Simulation summary

orthorhombic SnSi<sub>2</sub>O<sub>6</sub> (C222), P2 order with 33% unlike pairs by SevenNet-0 (machine-learned potential) → volume 16.3 Å³/atom
tetragonal SmCoGe (P4/nmm) by PBEsol → density of states within about 0.2 eV of the Fermi level 3.402 states/eV per atom, spin polarisation near the Fermi level 78.66 %, largest spin moment on one atom 5.494 μB